{"compound": "Br₂ClNbO", "space_group": "C2", "method": "HSE06+D3(BJ)", "lowest optical phonon frequency at Γ (imaginary shown as negative) [cm-1]": 41.40}
{"compound": "Br₆CdInRb", "space_group": "P312", "method": "DFT (r2SCAN)", "lowest optical phonon frequency at Γ (imaginary shown as negative) [cm-1]": 36.26, "ε_∞ (isotropic average)": 3.031, "n_avg (long-wavelength limit, mean over directions)": 1.741, "refractive index difference n_e − n_o": -0.147}
{"compound": "As₂BiCsZn₄", "space_group": "P4/mmm", "system": "uniaxial [001] strain of +2%", "method": "DFT (r2SCAN)", "lowest optical phonon frequency at Γ (imaginary shown as negative) [cm-1]": -41.43}
{"compound": "In₂N₄ScY", "space_group": "I4/mmm", "method": "DFT-LDA", "lowest optical phonon frequency at Γ (imaginary shown as negative) [cm-1]": 63.31}
{"compound": "CoIO₆Sr", "space_group": "P312", "method": "hybrid DFT (HSE06)", "lowest optical phonon frequency at Γ (imaginary shown as negative) [cm-1]": 124.4}
{"compound": "AsCu₂In₄SbTe₄", "space_group": "C222", "method": "DFT (r2SCAN)", "lowest optical phonon frequency at Γ (imaginary shown as negative) [cm-1]": 41.06}
{"compound": "Cu3Au-type MnPt₃", "method": "DFT-LDA", "lowest optical phonon frequency at Γ (imaginary shown as negative) [cm-1]": 125.6}
{"compound": "O₃SnZn", "space_group": "Amm2", "method": "DFT (PBEsol)", "lowest optical phonon frequency at Γ (imaginary shown as negative) [cm-1]": -26.74}
{"compound": "Al₃Cu₂Rh", "space_group": "P4/mmm", "method": "PET-OMat-S (machine-learned potential)", "lowest optical phonon frequency at Γ (imaginary shown as negative) [cm-1]": 110.9}
{"compound": "IrPtSn₄", "space_group": "P4/mmm", "system": "-0.8% isotropic strain within the (001) plane", "method": "DFT (r2SCAN)", "lowest optical phonon frequency at Γ (imaginary shown as negative) [cm-1]": 87.30}
{"compound": "ordered Cd₀.₇₅Zn₀.₂₅Se₀.₇₅Te₀.₂₅", "space_group": "Cm", "system": "uniaxial [100] strain of +0.75%", "method": "DFT (PBEsol)", "lowest optical phonon frequency at Γ (imaginary shown as negative) [cm-1]": 28.86}
{"compound": "ordered Ga₀.₄Al₀.₆As", "space_group": "Cm", "system": "at a pressure of 4 GPa", "method": "DFT (r2SCAN)", "lowest optical phonon frequency at Γ (imaginary shown as negative) [cm-1]": 73.61}
{"compound": "Si₅Sn", "space_group": "P3m1", "method": "DFT-LDA", "lowest optical phonon frequency at Γ (imaginary shown as negative) [cm-1]": 70.14}
{"compound": "Al₂Se₄Te", "space_group": "I4/m", "system": "at a pressure of 1.5 GPa", "method": "DFT (PBEsol)", "lowest optical phonon frequency at Γ (imaginary shown as negative) [cm-1]": 95.40, "orientation-averaged phonon thermal conductivity at 300 K [W/m·K]": 4.692, "300 K lattice thermal conductivity (LTC) transverse to the c axis [W/m·K]": 4.167, "c-axis component of the lattice thermal conductivity tensor at 300 K [W/m·K]": 5.742, "isotopically pure lattice thermal conductivity κ_pure at 300 K, averaged over x, y and z [W/m·K]": 4.822}
{"compound": "Al₂NTi₆", "space_group": "P-3m1", "method": "DFT (PBEsol)", "lowest optical phonon frequency at Γ (imaginary shown as negative) [cm-1]": 105.5}
{"compound": "Al₂MgO₆Ti", "space_group": "R3", "system": "-3.6% strain along [0001], no Poisson relaxation", "method": "DFT (PBEsol)", "lowest optical phonon frequency at Γ (imaginary shown as negative) [cm-1]": 258.5}
{"compound": "MnRuNiAl", "space_group": "F-43m", "system": "+2.25% uniaxial strain along [001]", "method": "DFT (r2SCAN)", "lowest optical phonon frequency at Γ (imaginary shown as negative) [cm-1]": 199.6}
{"compound": "BiZr₂", "space_group": "I4/mmm", "system": "at the lattice parameters of Ti₂Bi", "method": "DFT (r2SCAN)", "lowest optical phonon frequency at Γ (imaginary shown as negative) [cm-1]": 62.54}
{"compound": "ordered Zn₀.₂Cd₀.₈Se₀.₂Te₀.₈", "space_group": "Imm2", "method": "DFT (PBEsol)", "lowest optical phonon frequency at Γ (imaginary shown as negative) [cm-1]": 29.00}
{"compound": "Ag₂CdPbS₄", "space_group": "I-42m", "method": "DFT (PBEsol)", "lowest optical phonon frequency at Γ (imaginary shown as negative) [cm-1]": 37.27}
{"compound": "SrAgBi", "space_group": "I41md", "method": "DFT (PBEsol)", "lowest optical phonon frequency at Γ (imaginary shown as negative) [cm-1]": 25.73}
{"compound": "As₆GaIn₅", "space_group": "C222", "method": "DFT (PBEsol)", "lowest optical phonon frequency at Γ (imaginary shown as negative) [cm-1]": 48.47, "orientation-averaged phonon thermal conductivity at 300 K [W/m·K]": 14.15, "isotopically pure lattice thermal conductivity κ_pure at 300 K, averaged over x, y and z [W/m·K]": 14.17}
{"compound": "Na2YbCl4", "space_group": "I4/mmm", "method": "PET-OMat-S (machine-learned potential)", "lowest optical phonon frequency at Γ (imaginary shown as negative) [cm-1]": -62.29}
{"compound": "TaPt", "space_group": "Cmcm", "system": "+1.5% biaxial strain in the (010) plane", "method": "hybrid DFT (HSE06)", "lowest optical phonon frequency at Γ (imaginary shown as negative) [cm-1]": 86.32}
{"compound": "CuAu-ordered AgInSe₂", "method": "DFT (PBEsol)", "lowest optical phonon frequency at Γ (imaginary shown as negative) [cm-1]": 32.14}
{"compound": "Ti2Sn2Te3SSe4", "space_group": "P1", "system": "+3.6% shear strain between [010] and [001]", "method": "SevenNet-l3i5 (machine-learned potential)", "lowest optical phonon frequency at Γ (imaginary shown as negative) [cm-1]": 13.16}
{"compound": "Al₂O₁₁Sn₄", "space_group": "P-1", "method": "SevenNet-l3i5+D3(BJ) (machine-learned potential)", "lowest optical phonon frequency at Γ (imaginary shown as negative) [cm-1]": 69.85}
{"compound": "MnNbRu₂", "space_group": "P4/mmm", "method": "MACE-MPA-0 (machine-learned potential)", "lowest optical phonon frequency at Γ (imaginary shown as negative) [cm-1]": 120.5}
{"compound": "BaCaOS", "space_group": "P63mc", "method": "hybrid DFT (HSE06)", "lowest optical phonon frequency at Γ (imaginary shown as negative) [cm-1]": 48.57}
{"compound": "BCNb₂", "space_group": "Amm2", "system": "at the lattice parameters of V₂BC", "method": "DFT (r2SCAN)", "lowest optical phonon frequency at Γ (imaginary shown as negative) [cm-1]": 283.1}
{"compound": "HfSSe₇Sn₃", "space_group": "P3m1", "system": "+1.2% isotropic strain within the (0001) plane", "method": "r2SCAN+D3(BJ)", "lowest optical phonon frequency at Γ (imaginary shown as negative) [cm-1]": 14.76}
{"compound": "Al₅In", "space_group": "Pmmm", "system": "at the lattice parameters of AgAl₅", "method": "PET-OMat-S (machine-learned potential)", "lowest optical phonon frequency at Γ (imaginary shown as negative) [cm-1]": 64.51}